Calculated properties

Calculations on the Co(CO)(NO)⁻ + PH3⁺ ion-pair channel of gas-phase Co(CO)(NO)(PH3) under electron impact with CCSD(T)//ωB97X-D3(BJ) (remark: not checked against measurements; some of this molecule's thresholds have a large triples correction) yield a 0 K thermochemical threshold energy of 9.68 eV.
Calculations on fcc Cu Σ3(111)[1-10] symmetrical tilt grain boundary with W solute (substituting for Cu on the boundary plane, one solute atom per 0.66 nm²) with r2SCAN (remark: this method missed its lab check) yield a ΔE_seg (bulk Cu substitutional reference, negative = exothermic segregation) of 0.05 eV.
Calculations on one NO molecule in amorphous Si4O5N2 (at one cell's bottleneck, in a ring of 7 Si, 3 N and 4 O atoms, centred 2.13 Å from the nearest atom of the undisturbed glass, closest contact N to O 2.39 Å) with r2SCAN+rVV10 (remark: not checked against measurements; a learned potential made the glass; the search can miss sites where the gas takes an electron or reacts) yield a percolation barrier for permeation through the glass, measured from the free gas of 1.64 eV, a diffusion activation energy ED (maximum along the most favourable pathway through the glass, measured from the most stable site) of 1.92 eV and a zero-point contribution to the permeation barrier of 0.06 eV.
With r2SCAN, we obtain for a Ga atom (with a share of the trapped electrons; neighbours O at 1.82, 1.88 and 1.90 Å; nearest metal Zn at 2.59 Å; 1.62 Å from the defect) at an O vacancy (charge 0; the missing O was bonded to 2 Ga and 1 Zn; nearest metals Zn at 1.3 Å, Ga at 1.6 Å, Ga at 1.7 Å, Ga at 3.5 Å and In at 3.8 Å) in amorphous InGaZnO4 of low density (4.75 g/cm³) (remark: not checked against measurements; a learned potential made the glass; with the core hole its sign may differ) an initial-state chemical shift of the Ga 1s binding energy from its mean in the defect-free film of 0.18 eV and an initial-state contribution to the Ga 1s binding energy shift, referenced to the same atom with no defect present of 0.53 eV.